Computed values

compound, symmetry, functional, remark, ΔH_f [eV/atom]
CsK2ScP2O8, P-3m1, WC, doubtful: it includes the strain energy of another functional's geometry, -2.59